Mg5RhPd5Pb(001) surface in Pmmm / r2SCAN meta-GGA / surface energy: 0.7 J/m²
irarsite (IrAsS) in P213, (110) facet / r²SCAN+rVV10 / surface energy: 2.2 J/m²
Ba2RhHO2 in Immm, (110) surface / r2SCAN meta-GGA / surface energy: 0.4 J/m²
KV6Si8O24(001) surface in C2/m / r2SCAN meta-GGA / surface energy: 0.0 J/m²
La3Os4Ir2(10-10) surface in P-3m1 / r²SCAN+rVV10 / surface energy: 2.0 J/m²
In3P6N13 in R3m, (11-23) surface / r2SCAN meta-GGA (remark: may be polar) / surface energy: 1.9 J/m²
LuAl23B48(01-12) surface in R-3m / DFT (PBEsol) / surface energy: 1.9 J/m²
Al13AsP10S3 in P3, (12-30) surface / r²SCAN+rVV10 (remark: may be polar) / surface energy: 1.0 J/m²
As2SeS2(101) surface in C2/m / r²SCAN+rVV10 / surface energy: 0.2 J/m²
Hf2ZrAlN(010) surface in Cmcm / r2SCAN meta-GGA / surface energy: 2.2 J/m²
CaCu2Se2 in P-3m1, (01-13) surface / r2SCAN meta-GGA / surface energy: 0.4 J/m²
ZrRh2Bi(110) surface in I4/mmm / DFT (PBEsol) / surface energy: 1.2 J/m²
TiSn2O6(010) surface in Pbcn / r2SCAN meta-GGA / surface energy: 1.5 J/m²
caesium oxide (Cs2O) in P-3m1, (0001) facet / r²SCAN+rVV10 / surface energy: 0.1 J/m²
Ti3V5Co8Cu3Si8 in Pmm2, (010) surface, no spin / r2SCAN meta-GGA / surface energy: 2.5 J/m²
RbC9(0001) surface in P63/mmc / r2SCAN meta-GGA / surface energy: 0.2 J/m²
Na2CrO4 in R-3, (11-20) surface, no spin / r²SCAN+U / surface energy: 0.3 J/m²
rhombohedral BTO(21-31) surface / r2SCAN meta-GGA / surface energy: 1.1 J/m²
Li2In2GeSe6 in Cc, (110) surface / r²SCAN+rVV10 / surface energy: 0.4 J/m²
BaCaSiO4(01-12) surface in P3 / r2SCAN meta-GGA / surface energy: 1.0 J/m²
Ca2BeSb2(100) surface in I-42d / r2SCAN meta-GGA / surface energy: 0.6 J/m²
Bi2Si2O7 in C2/m, (010) surface / DFT (PBEsol) / surface energy: 0.5 J/m²
thallium(I) tungstate (Tl2WO4) in C2221, (023) facet / r²SCAN+rVV10 / surface energy: 0.3 J/m²
magnesium orthosilicate (Mg2SiO4) in Fd-3m, (110) facet / r2SCAN meta-GGA / surface energy: 1.9 J/m²